{"formula": "bare Co(0001)", "case": "surface Co atom (bonded to H and 9 Co; level with the adsorbate-free surface's top heavy atom; one of 4 alike) beside reacted H2Se (split into Se (on Co) and 2 × H (on Co)), coverage 1.19 per nm²", "xc": "RPBE ΔSCF on r2SCAN+rVV10 geometries", "remark": "its lab check passed, but had no case like this; other products may be lower; about the mean of a spin-split line", "Co 2p3/2 binding energy shift relative to the substrate peak [eV]": -0.12}